Calculations on monoclinic Cs<sub>2</sub>NH<sub>5</sub> (space group No. 8) with HSE06 hybrid DFT yield a lattice constant a of 10.41 Å, a lattice constant b of 4.475 Å, a lattice constant c of 7.400 Å, a density of 2.769 g/cm³, a mean distance to the nearest neighbour of 1.786 Å and a β of the conventional cell of 97.63 °.

With HSEsol, we obtain for PtPd6Au (space group P4/mmm) a density of states within about 0.4 eV of the Fermi level of 1.113 states/eV per atom.